formula, space group, theory, hole density of states mass [m_e], effective density of valence states at 300 K [per cm³], distance to the next valence band [eV]
monoclinic SrIBr (strontium bromide iodide), #12, r2SCAN+rVV10, 1.6, 5e+19, 0.18
monoclinic C₁₄H₁₄Cl₂N₄Pb, #13, r2SCAN+rVV10, 6.4, 4.1e+20, 0.00